Relaxed structures from a DFT study of interstitial B at the C core of the Frank partial of vacancy type in SiC (P63mc)

They can include metastable forms and reference structures, such as a clean host or a free molecule. Learned potentials proposed many of the starting structures, and made any amorphous part.

The defect in the dipole's cell (BC360Si360, net moment 1 μB), relaxed in r2SCAN:
721
Lattice="15.9459 -19.0004 0.0069 16.0182 19.0004 0.1043 0 0 12.3107" pbc="T T T"
C 15.935 -9.076 0.033
Si 19.47 -8.429 0.049
C 9.038 3.033 0.043
C 21.249 -8.985 0.051
C 14.191 -6.491 0.053
C 19.476 -6.542 0.072
Si 15.976 -5.93 0.07
Si 21.231 -5.86 0.074
C 16.022 -4.059 0.105
C 21.247 -3.995 0.094
C 10.704 -3.742 0.06
Si 17.786 -3.437 0.11
Si 12.536 -3.337 0.104
C 17.863 -1.564 0.149
Si 21.352 -0.914 0.15
Si 10.769 3.822 0.122
Si 21.25 3.982 0.145
Si 16.036 4.058 0.146
C 10.712 5.661 0.101
Si 7.122 5.779 0.056
C 21.278 5.842 0.106
C 16.014 5.931 0.118
Si 12.474 6.404 0.11
Si 17.774 6.566 0.112
C 7.128 7.682 0.058
C 12.476 8.275 0.091
C 17.769 8.457 0.088
Si 10.665 8.702 0.08
Si 15.995 9.08 0.088
C 12.659 -1.506 0.182
Si 10.935 -0.86 0.247
Si 16.122 -0.935 0.158
C 11.098 0.935 0.243
C 16.123 0.93 0.187
Si 9.331 1.251 0.209
Si 19.537 1.548 0.218
Si 14.389 1.554 0.196
C 14.297 3.416 0.152
C 19.493 3.417 0.153
C 21.273 0.914 0.302
Si 6.481 0.206 1.302
C 25.26 0.458 1.347
C 7.984 -3.39 1.438
Si 4.458 -2.331 1.439
C 4.528 -0.371 1.37
Si 0.799 0.319 1.431
C 16.794 -16.757 1.474
C 18.628 -14.202 1.523
C 13.238 -14.043 1.503
Si 15.037 -13.493 1.516
Si 20.415 -13.511 1.548
C 15.045 -11.574 1.545
C 9.733 -11.11 1.521
Si 13.289 -10.829 1.539
C 7.942 -8.409 1.506
Si 11.514 -8.161 1.543
C 6.148 -5.717 1.485
Si 7.956 -5.278 1.472
C 2.624 -2.914 1.452
Si 24.224 -1.102 1.539
C 30.899 -0.308 1.541
Si 27.189 0.528 1.481
C 6.37 2.338 1.499
Si 2.68 2.873 1.476
C 20.405 -11.58 1.573
Si 18.61 -10.994 1.562
C 18.597 -9.093 1.582
C 13.267 -8.938 1.558
C 23.924 -8.729 1.599
Si 16.828 -8.457 1.579
Si 22.116 -8.295 1.595
C 16.84 -6.567 1.605
C 22.114 -6.428 1.61
C 11.516 -6.281 1.562
Si 18.605 -5.934 1.614
Si 13.333 -5.836 1.595
Si 23.863 -5.703 1.6
C 18.64 -4.062 1.642
C 13.386 -3.984 1.64
C 23.84 -3.884 1.598
Si 15.17 -3.418 1.649
Si 20.39 -3.402 1.641
Si 9.826 -3.126 1.622
Si 25.495 -2.972 1.592
C 29.11 -2.931 1.568
C 27.37 2.516 1.564
Si 29.193 3.022 1.578
Si 8.085 3.363 1.619
Si 23.88 3.792 1.577
C 8.04 5.268 1.605
C 23.935 5.637 1.59
Si 25.757 5.993 1.604
Si 9.788 6.136 1.636
Si 20.417 6.498 1.643
C 9.8 8.012 1.622
Si 7.983 8.396 1.601
C 15.128 8.427 1.631
C 20.417 8.377 1.622
Si 23.994 8.706 1.612
Si 13.336 8.957 1.627
Si 18.655 9.065 1.623
C 13.322 10.853 1.606
C 18.637 10.959 1.604
Si 11.513 11.311 1.6
Si 22.194 11.384 1.606
Si 16.857 11.628 1.604
C 11.496 13.224 1.589
C 16.835 13.549 1.584
Si 13.218 14.093 1.581
Si 18.632 14.158 1.582
Si 14.973 16.754 1.557
C 15.258 -1.551 1.694
C 20.483 -1.543 1.682
Si 13.526 -0.913 1.716
Si 18.724 -0.938 1.691
C 13.558 0.933 1.746
C 18.692 0.926 1.748
Si 16.956 1.561 1.726
C 11.678 3.353 1.691
C 16.897 3.438 1.689
C 22.094 3.353 1.688
Si 13.417 4.005 1.685
Si 18.643 4.051 1.687
C 13.38 5.856 1.655
C 18.642 5.926 1.656
Si 15.133 6.542 1.653
C 9.93 -1.32 1.79
C 8.583 0.809 1.768
Si 11.824 1.535 1.778
Si 22.167 1.509 1.879
B 8.522 -0.612 2.149
C 7.114 -0.847 2.799
Si 24.481 1.27 2.833
Si 3.579 0.29 2.924
C 14.047 -16.695 3.008
Si 15.882 -16.102 3.017
C 15.92 -14.176 3.05
Si 12.386 -13.305 3.047
Si 8.844 -7.877 3.048
C 8.827 -5.985 3.033
Si 5.271 -5.021 3.018
C 5.273 -3.123 2.989
Si 7.087 -2.692 2.965
C 1.724 -0.333 2.961
C 28.063 -0.271 3.042
C 3.602 2.23 3.007
Si 5.419 2.922 3.037
Si 17.72 -13.558 3.064
C 17.721 -11.637 3.094
C 12.387 -11.392 3.074
Si 15.945 -10.972 3.089
Si 21.264 -10.873 3.121
Si 10.639 -10.582 3.064
C 15.935 -9.076 3.11
C 21.25 -8.985 3.129
C 10.601 -8.693 3.077
Si 14.177 -8.371 3.104
Si 19.47 -8.429 3.127
Si 24.799 -8.027 3.139
C 14.191 -6.491 3.13
C 19.477 -6.542 3.15
C 24.799 -6.158 3.138
Si 15.976 -5.93 3.147
Si 10.657 -5.61 3.112
Si 26.521 -5.26 3.134
Si 22.986 -3.312 3.136
C 26.491 -3.331 3.129
Si 28.159 -2.331 3.102
C 23.15 -1.417 3.11
Si 29.966 0.353 3.076
C 24.701 3.087 3.095
Si 26.548 3.318 3.113
C 5.392 4.888 3.082
C 26.606 5.239 3.138
Si 7.122 5.777 3.138
Si 23.076 6.317 3.141
C 7.128 7.68 3.138
C 23.077 8.189 3.15
C 10.665 10.579 3.141
C 21.296 10.822 3.149
C 15.974 10.979 3.147
Si 14.176 11.558 3.142
Si 19.523 11.556 3.145
C 14.146 13.497 3.124
C 19.495 13.458 3.127
Si 15.926 14.184 3.121
C 15.901 16.113 3.1
Si 17.725 16.741 3.091
Si 21.231 -5.86 3.152
C 16.022 -4.059 3.181
C 21.248 -3.995 3.172
C 10.705 -3.758 3.172
Si 17.786 -3.437 3.186
Si 12.532 -3.342 3.184
C 17.861 -1.564 3.224
Si 16.12 -0.935 3.233
Si 21.353 -0.914 3.227
C 9.031 3.057 3.233
C 14.295 3.415 3.229
C 19.493 3.417 3.23
Si 10.763 3.822 3.229
Si 21.25 3.982 3.223
Si 16.035 4.058 3.224
C 10.71 5.661 3.187
C 21.277 5.841 3.184
C 16.013 5.931 3.197
Si 12.472 6.403 3.19
Si 17.774 6.566 3.191
C 12.476 8.275 3.17
C 17.77 8.457 3.169
Si 10.665 8.701 3.161
Si 21.32 8.937 3.159
Si 15.995 9.078 3.167
C 12.649 -1.506 3.254
Si 10.926 -0.871 3.303
C 10.991 0.924 3.321
C 16.118 0.931 3.264
Si 19.537 1.548 3.296
Si 14.383 1.554 3.272
C 21.273 0.914 3.379
Si 9.196 1.235 3.442
Si 6.311 0.123 4.316
C 4.467 -0.396 4.446
C 25.261 0.457 4.424
C 7.982 -3.383 4.522
C 2.609 -2.925 4.533
Si 4.432 -2.356 4.509
Si 0.794 0.318 4.508
C 6.366 2.286 4.549
C 16.791 -16.758 4.551
C 18.625 -14.202 4.6
C 13.238 -14.043 4.581
Si 15.037 -13.493 4.593
Si 20.412 -13.51 4.626
C 15.045 -11.575 4.622
C 9.733 -11.111 4.6
Si 18.609 -10.994 4.64
Si 13.289 -10.83 4.617
C 13.268 -8.939 4.636
C 7.943 -8.408 4.588
Si 11.515 -8.164 4.624
C 11.52 -6.286 4.647
C 6.153 -5.712 4.564
Si 7.963 -5.274 4.562
C 29.109 -2.932 4.646
Si 24.224 -1.102 4.617
C 30.896 -0.309 4.619
Si 27.189 0.528 4.559
C 27.37 2.516 4.642
Si 2.675 2.872 4.55
Si 14.972 16.752 4.636
C 20.404 -11.579 4.652
C 18.596 -9.093 4.659
C 23.924 -8.73 4.677
Si 16.828 -8.457 4.656
Si 22.116 -8.295 4.673
C 16.84 -6.567 4.682
C 22.114 -6.428 4.688
Si 18.605 -5.934 4.691
Si 13.335 -5.837 4.672
Si 23.863 -5.703 4.678
C 18.639 -4.061 4.719
C 13.389 -3.984 4.716
C 23.84 -3.884 4.675
Si 15.173 -3.419 4.725
Si 20.39 -3.402 4.719
Si 9.796 -3.03 4.692
Si 25.495 -2.972 4.67
Si 29.193 3.021 4.656
Si 8.036 3.378 4.724
Si 23.88 3.792 4.655
C 8.021 5.276 4.704
C 23.936 5.637 4.668
C 13.377 5.85 4.734
C 18.642 5.925 4.734
Si 25.757 5.993 4.682
Si 9.78 6.13 4.72
Si 15.131 6.539 4.732
Si 20.417 6.498 4.722
C 9.798 8.007 4.703
Si 7.981 8.394 4.681
C 15.126 8.425 4.711
C 20.417 8.377 4.703
Si 23.994 8.706 4.691
Si 13.334 8.953 4.707
Si 18.655 9.064 4.707
C 13.321 10.85 4.686
C 18.636 10.958 4.692
Si 11.512 11.31 4.679
Si 22.196 11.387 4.687
Si 16.855 11.625 4.685
C 11.496 13.223 4.667
C 16.831 13.545 4.666
Si 13.217 14.092 4.66
Si 18.626 14.151 4.66
C 15.258 -1.553 4.767
C 20.483 -1.543 4.759
Si 13.527 -0.916 4.788
Si 18.723 -0.938 4.767
C 13.545 0.927 4.811
C 18.691 0.926 4.824
Si 16.954 1.561 4.801
C 11.687 3.332 4.768
C 16.896 3.437 4.766
C 22.095 3.353 4.766
Si 13.418 3.997 4.765
Si 18.643 4.051 4.764
C 9.92 -1.18 4.877
Si 11.805 1.512 4.851
Si 22.168 1.509 4.957
C 8.75 -0.066 5.099
C 7.288 -0.571 5.708
Si 24.481 1.27 5.91
Si 7.177 -2.536 6
C 1.716 -0.333 6.042
Si 3.561 0.29 6.008
C 14.047 -16.695 6.086
Si 15.881 -16.102 6.095
C 15.919 -14.177 6.128
Si 17.718 -13.559 6.141
Si 12.387 -13.304 6.125
Si 10.639 -10.581 6.143
Si 8.847 -7.871 6.127
C 8.833 -5.976 6.112
Si 5.309 -4.97 6.094
C 5.34 -3.024 6.06
C 28.063 -0.271 6.121
C 3.595 2.228 6.08
Si 5.415 2.903 6.101
C 17.72 -11.638 6.172
C 12.387 -11.391 6.152
Si 15.945 -10.972 6.167
Si 21.261 -10.87 6.199
C 15.935 -9.076 6.188
C 21.249 -8.984 6.207
C 10.601 -8.693 6.156
Si 14.178 -8.37 6.182
Si 19.469 -8.428 6.204
Si 24.799 -8.027 6.217
C 14.193 -6.49 6.208
C 19.476 -6.541 6.227
C 24.799 -6.158 6.216
Si 15.977 -5.93 6.224
Si 21.231 -5.86 6.23
Si 10.657 -5.583 6.18
Si 26.521 -5.259 6.212
C 21.247 -3.995 6.249
C 10.699 -3.714 6.227
Si 22.986 -3.312 6.213
C 26.491 -3.331 6.207
Si 28.158 -2.331 6.18
C 23.15 -1.417 6.188
Si 29.965 0.353 6.155
C 24.701 3.087 6.173
Si 26.548 3.318 6.191
C 5.388 4.877 6.157
C 26.606 5.239 6.216
Si 7.111 5.781 6.224
Si 23.077 6.318 6.219
C 7.124 7.682 6.221
C 23.077 8.19 6.229
C 12.47 8.264 6.247
C 17.768 8.456 6.249
Si 10.663 8.698 6.239
Si 21.321 8.941 6.239
Si 15.994 9.077 6.246
C 10.665 10.577 6.219
C 21.3 10.828 6.23
C 15.973 10.979 6.227
Si 14.175 11.557 6.221
Si 19.536 11.572 6.223
C 14.145 13.496 6.203
C 19.523 13.492 6.203
Si 15.925 14.185 6.2
C 15.899 16.113 6.18
Si 17.721 16.741 6.172
C 16.023 -4.058 6.258
Si 17.787 -3.437 6.264
Si 12.539 -3.338 6.258
C 17.862 -1.564 6.301
C 12.676 -1.51 6.335
Si 16.12 -0.936 6.308
Si 21.352 -0.914 6.304
C 16.115 0.93 6.336
Si 14.378 1.551 6.344
C 8.993 2.887 6.266
C 14.297 3.412 6.306
C 19.494 3.417 6.307
Si 10.739 3.762 6.295
Si 21.251 3.982 6.3
Si 16.035 4.056 6.301
C 10.693 5.62 6.262
C 21.278 5.841 6.262
C 16.013 5.929 6.275
Si 12.463 6.386 6.267
Si 17.773 6.566 6.27
Si 10.965 -0.868 6.383
C 11.03 0.924 6.424
Si 19.538 1.548 6.372
C 21.274 0.914 6.456
Si 9.209 1.038 6.528
Si 6.359 0.229 7.387
C 4.497 -0.364 7.512
C 25.26 0.458 7.502
C 16.791 -16.757 7.63
C 6.164 -5.689 7.64
Si 7.97 -5.239 7.63
C 7.998 -3.331 7.58
C 2.628 -2.909 7.608
Si 4.457 -2.316 7.586
Si 0.794 0.319 7.59
Si 27.189 0.528 7.637
C 6.358 2.29 7.636
Si 2.675 2.873 7.629
C 18.623 -14.203 7.677
C 13.238 -14.043 7.659
Si 15.037 -13.493 7.671
Si 20.409 -13.515 7.702
C 15.045 -11.574 7.7
C 20.402 -11.582 7.728
C 9.732 -11.11 7.678
Si 18.608 -10.995 7.718
Si 13.288 -10.828 7.694
C 18.596 -9.094 7.737
C 13.266 -8.935 7.713
Si 16.828 -8.457 7.734
C 7.944 -8.402 7.664
Si 11.513 -8.155 7.699
C 11.517 -6.271 7.718
Si 13.336 -5.834 7.749
Si 25.494 -2.972 7.748
C 29.109 -2.931 7.725
Si 24.223 -1.102 7.694
C 30.896 -0.308 7.699
C 27.37 2.516 7.72
Si 29.193 3.022 7.734
Si 23.88 3.792 7.733
C 23.936 5.637 7.746
C 11.496 13.223 7.745
C 16.84 13.552 7.742
Si 13.217 14.093 7.738
Si 18.638 14.166 7.737
Si 14.972 16.753 7.715
C 23.925 -8.729 7.754
Si 22.116 -8.295 7.751
C 16.84 -6.567 7.76
C 22.114 -6.428 7.765
Si 18.605 -5.934 7.769
Si 23.863 -5.703 7.755
C 18.64 -4.061 7.796
C 13.39 -3.983 7.793
C 23.839 -3.884 7.753
Si 15.175 -3.418 7.803
Si 20.39 -3.402 7.796
Si 9.814 -3.013 7.772
C 15.268 -1.553 7.847
C 20.483 -1.543 7.836
Si 18.723 -0.938 7.845
Si 8.04 3.329 7.776
C 11.684 3.331 7.843
C 16.899 3.436 7.842
C 22.095 3.353 7.844
Si 13.416 3.996 7.839
Si 18.644 4.051 7.841
C 8.03 5.241 7.765
C 13.376 5.848 7.81
C 18.644 5.925 7.811
Si 25.757 5.994 7.76
Si 9.78 6.115 7.792
Si 15.13 6.539 7.809
Si 20.417 6.499 7.799
C 9.798 7.998 7.777
Si 7.982 8.397 7.756
C 15.125 8.424 7.788
C 20.417 8.38 7.781
Si 23.994 8.71 7.769
Si 13.332 8.949 7.783
Si 18.656 9.07 7.782
C 13.32 10.848 7.762
C 18.641 10.968 7.766
Si 11.512 11.31 7.756
Si 22.202 11.401 7.763
Si 16.859 11.631 7.761
Si 13.541 -0.914 7.871
C 13.562 0.929 7.895
C 18.693 0.925 7.899
Si 11.824 1.514 7.938
Si 16.957 1.56 7.875
C 9.946 -1.176 7.957
Si 22.167 1.509 8.035
C 8.761 -0.069 8.191
C 7.288 -0.564 8.772
Si 24.481 1.271 8.989
C 5.348 -3.012 9.136
Si 7.181 -2.518 9.071
C 1.729 -0.328 9.119
Si 3.58 0.301 9.087
C 14.048 -16.695 9.164
Si 15.883 -16.102 9.175
C 15.92 -14.176 9.206
Si 17.719 -13.559 9.221
Si 12.386 -13.304 9.202
C 12.386 -11.39 9.229
Si 15.945 -10.972 9.245
Si 10.639 -10.579 9.219
C 10.6 -8.689 9.23
Si 8.847 -7.863 9.202
C 8.833 -5.962 9.184
Si 5.314 -4.958 9.172
C 28.063 -0.271 9.199
Si 29.967 0.354 9.234
C 3.6 2.235 9.162
Si 5.416 2.913 9.186
C 5.389 4.881 9.232
Si 17.732 16.747 9.249
C 17.72 -11.638 9.25
Si 21.262 -10.871 9.273
C 15.935 -9.075 9.266
C 21.249 -8.985 9.284
Si 14.178 -8.369 9.259
Si 19.469 -8.429 9.282
Si 24.799 -8.027 9.294
C 14.193 -6.49 9.286
C 19.476 -6.541 9.305
C 24.799 -6.158 9.294
Si 15.977 -5.93 9.302
Si 21.231 -5.86 9.307
Si 10.659 -5.577 9.257
Si 26.521 -5.259 9.29
C 16.024 -4.059 9.337
C 21.247 -3.995 9.327
C 10.705 -3.708 9.307
Si 17.787 -3.437 9.342
Si 12.543 -3.335 9.337
Si 22.986 -3.312 9.291
C 26.491 -3.331 9.284
Si 28.159 -2.33 9.258
C 23.15 -1.417 9.265
C 8.998 2.889 9.332
C 24.701 3.087 9.25
Si 26.548 3.319 9.269
C 26.606 5.24 9.294
C 10.695 5.622 9.338
Si 7.113 5.782 9.283
C 21.278 5.841 9.339
Si 23.076 6.319 9.296
Si 12.465 6.387 9.344
Si 17.775 6.568 9.346
C 7.125 7.682 9.287
C 23.077 8.191 9.305
C 12.471 8.264 9.325
C 17.77 8.459 9.324
Si 10.663 8.698 9.312
Si 21.322 8.945 9.314
Si 15.995 9.08 9.322
C 10.665 10.577 9.295
C 21.303 10.835 9.304
C 15.975 10.982 9.303
Si 14.177 11.558 9.297
Si 19.539 11.579 9.3
C 14.148 13.498 9.279
C 19.529 13.499 9.28
Si 15.93 14.188 9.277
C 15.906 16.116 9.256
C 17.865 -1.565 9.38
C 12.685 -1.508 9.414
Si 16.124 -0.936 9.389
Si 21.352 -0.915 9.382
C 16.129 0.929 9.414
Si 14.398 1.553 9.419
C 14.302 3.414 9.381
C 19.493 3.417 9.385
Si 10.745 3.764 9.37
Si 21.251 3.982 9.378
Si 16.039 4.057 9.377
C 16.015 5.93 9.351
Si 10.978 -0.86 9.466
C 11.043 0.931 9.507
C 21.272 0.914 9.534
Si 19.536 1.547 9.45
Si 9.22 1.044 9.6
Si 6.379 0.228 10.484
C 4.513 -0.361 10.594
C 25.261 0.458 10.58
C 16.794 -16.756 10.709
C 13.238 -14.043 10.736
Si 15.037 -13.493 10.749
C 7.943 -8.403 10.738
C 6.165 -5.688 10.718
Si 7.971 -5.24 10.706
C 8 -3.332 10.655
C 2.634 -2.906 10.686
Si 4.465 -2.312 10.666
Si 0.803 0.32 10.668
Si 27.189 0.528 10.714
C 6.373 2.306 10.719
Si 2.679 2.873 10.711
C 18.627 -14.202 10.756
Si 20.414 -13.512 10.781
C 15.045 -11.574 10.778
C 20.404 -11.58 10.805
C 9.732 -11.109 10.754
Si 18.609 -10.994 10.795
Si 13.289 -10.829 10.772
C 18.597 -9.093 10.815
C 13.267 -8.937 10.79
C 23.924 -8.73 10.831
Si 16.828 -8.457 10.812
Si 22.115 -8.295 10.828
Si 11.514 -8.159 10.774
C 16.84 -6.567 10.838
C 22.114 -6.428 10.843
C 11.519 -6.28 10.79
Si 18.605 -5.934 10.847
Si 13.335 -5.835 10.827
Si 23.863 -5.703 10.833
C 23.839 -3.884 10.831
Si 9.812 -3.01 10.849
Si 25.494 -2.972 10.826
C 29.111 -2.93 10.801
Si 24.223 -1.102 10.772
C 30.901 -0.307 10.776
C 27.37 2.516 10.798
Si 29.193 3.022 10.812
Si 8.048 3.386 10.826
Si 23.88 3.792 10.81
C 8.024 5.277 10.825
C 23.936 5.638 10.823
Si 25.757 5.994 10.837
Si 7.981 8.395 10.831
Si 23.994 8.71 10.844
C 13.321 10.851 10.838
C 18.641 10.969 10.841
Si 11.513 11.31 10.832
Si 22.202 11.401 10.84
Si 16.859 11.632 10.838
C 11.496 13.224 10.821
C 16.842 13.554 10.818
Si 13.218 14.093 10.814
Si 18.64 14.169 10.815
Si 14.975 16.755 10.792
C 18.639 -4.062 10.875
C 13.39 -3.983 10.872
Si 15.175 -3.419 10.882
Si 20.39 -3.402 10.874
C 15.267 -1.554 10.928
C 20.483 -1.543 10.915
Si 18.724 -0.938 10.924
C 11.7 3.34 10.916
C 16.897 3.437 10.922
C 22.095 3.353 10.921
Si 13.427 4.003 10.914
Si 18.643 4.051 10.919
C 13.382 5.854 10.887
C 18.643 5.925 10.888
Si 9.783 6.131 10.864
Si 15.134 6.542 10.885
Si 20.417 6.499 10.875
C 9.799 8.008 10.852
C 15.127 8.427 10.864
C 20.417 8.379 10.855
Si 13.335 8.954 10.858
Si 18.657 9.071 10.858
C 9.944 -1.164 11.033
Si 13.539 -0.915 10.954
C 13.59 0.928 10.966
C 18.692 0.926 10.98
Si 11.867 1.523 11
Si 16.956 1.561 10.957
Si 22.166 1.509 11.112
C 8.768 -0.044 11.279
C 7.319 -0.565 11.872
Si 24.481 1.271 12.066
C 14.048 -16.695 12.241
C 5.351 -3.018 12.217
Si 7.188 -2.539 12.157
C 1.735 -0.329 12.198
Si 3.598 0.296 12.175
C 3.607 2.233 12.242
Si 15.883 -16.102 12.252
C 15.921 -14.176 12.283
Si 17.721 -13.558 12.299
Si 12.386 -13.304 12.28
C 17.721 -11.637 12.328
C 12.387 -11.391 12.306
Si 15.945 -10.972 12.322
Si 10.639 -10.581 12.296
C 10.601 -8.691 12.307
Si 14.177 -8.37 12.337
Si 8.845 -7.872 12.277
C 8.829 -5.979 12.259
Si 10.658 -5.6 12.326
Si 5.312 -4.966 12.252
Si 28.159 -2.33 12.335
C 23.15 -1.417 12.343
C 28.063 -0.271 12.276
Si 29.967 0.354 12.31
Si 5.423 2.915 12.265
C 24.701 3.087 12.328
Si 26.548 3.319 12.346
C 5.396 4.885 12.312
C 15.905 16.116 12.333
Si 17.732 16.746 12.326
Si 21.264 -10.872 12.352
Si 24.799 -8.027 12.372
C 24.799 -6.158 12.371
Si 26.521 -5.259 12.367
Si 22.986 -3.312 12.369
C 26.491 -3.331 12.361
C 26.605 5.24 12.371
Si 23.076 6.318 12.373
C 23.077 8.19 12.381
Si 21.321 8.941 12.389
C 10.665 10.58 12.373
C 21.3 10.827 12.377
C 15.974 10.981 12.379
Si 14.177 11.559 12.374
Si 19.537 11.574 12.377
C 14.147 13.498 12.355
C 19.526 13.495 12.358
Si 15.929 14.188 12.353
